Computed values

Task: estimate the RPBE on rescaled PBEsol geometries result for a kink in a ledge lying along [001] on the (110) surface plane of Ta [Im-3m, #229] (calculated on vicinal (10 5 -1) with 7.0 Å wide terraces and a kink–kink distance of 8.2 Å, no reconstruction) (remark: the same calculation in r2SCAN+rVV10 missed its lab check).
Answer: energy cost of forming a single kink 257 meV, estimated mean separation of thermally excited kinks (25 °C, independent-kink approximation) 3600 nm, estimated mean separation of thermally excited kinks (200 °C, independent-kink approximation) 90 nm and estimated mean separation of thermally excited kinks (400 °C, independent-kink approximation) 14 nm

Q: What does LDA on rescaled PBEsol geometries give for a kink in a ledge lying along [010] on the (100) surface plane of TiN [Fm-3m, #225] (bulk-terminated, derived from the (13 -1 3) vicinal with a kink separation of 6.3 Å and a terrace width of 9.1 Å, mean of two kink variants) (remark: the same calculation in r2SCAN+rVV10 missed its lab check)?
A: The energy cost of forming a single kink is 614 meV.